{"formula": "pristine TiN(100)", "case": "surface Ti atom (bonded to 5 N, and to S of the adsorbate; 0.1 Å below the adsorbate-free surface's top heavy atom) beside intact adsorbed MeSH, 0.86 nm⁻² coverage", "xc": "PBEsol ΔSCF on r2SCAN+rVV10 geometries", "remark": "its lab check passed, but had no case like this; its calibration, in a metal, may not carry over", "EB(Ti 2p3/2) (EF = 0, calibrated to one experimental line) [eV]": 454.80}
{"formula": "bare Ru(0001)", "case": "bis(ethylcyclopentadienyl)ruthenium adsorbed on a full inhibitor layer of pivalic acid (bound by tBuCOOH → C5H9O2* + ½ H2; 3.8 per nm²), less one molecule per cell,, 1.57 nm² cell", "xc": "transition-state theory on r2SCAN+rVV10", "remark": "not checked against measurements; the inhibitors move aside, over an unknown barrier; with estimated vibrations", "log10(k_des/s⁻¹) for molecular desorption at 150 °C": 11.8}
{"formula": "first intermediate species in the splitting of the Si–N linkage of Si(CH3)(NH2)2–NHSiH3 (a molecular cluster model of SiCN) by H3PO4 attack in water", "case": "3 further explicit waters, etchant at 1 mol/L, associative path; at this point: adduct", "xc": "B3LYP-D4/C-PCM", "r(Si–N_leaving) [Å]": 1.737, "Si–O distance to the incoming group [Å]": 1.828, "angle between the newly formed bond and the leaving-group bond [°]": 88}
{"formula": "SiGe (F-43m) with Al on 3.12% of the Ge sites (7.3×10²⁰ cm⁻³)", "case": "ordered alloy, periodic array of neutral dopants, at the undoped r2SCAN lattice, no spin-orbit coupling", "xc": "r²SCAN", "remark": "not checked against measurements", "ratio of free-hole concentration to dopant concentration": 1}
{"formula": "2H-molybdenum disulfide", "sg": "P63/mmc, hexagonal", "case": "Ge atom occupying a Mo lattice site, each chemical potential set to the energy per atom of the pure element", "xc": "r2SCAN+rVV10 with HSE06 band edges", "remark": "not checked against measurements", "formation energy for EF in the middle of the band gap [eV]": 4.99, "stable charge state q at midgap EF [e]": -1}
{"formula": "gas-phase reaction CoF → Co + F", "xc": "r2SCAN-D4//PBE0-D3(BJ)", "bond dissociation enthalpy (BDE) at 298 K [kJ mol⁻¹]": 450.7}
{"formula": "gas-phase reaction AlF3(NHMe2) → AlF3 + HNMe2", "xc": "ωB97M(2)//PBE0-D3(BJ)", "remark": "this method missed its lab check", "bond dissociation enthalpy (BDE) at 298 K [kJ mol⁻¹]": 188.0}
{"formula": "gas-phase reaction SeCl → Se + Cl", "xc": "PBE0-D3(BJ)", "bond dissociation enthalpy (BDE) at 298 K [kJ mol⁻¹]": 273.9, "ΔrS(298 K, 1 bar) [J/(mol K)]": 97}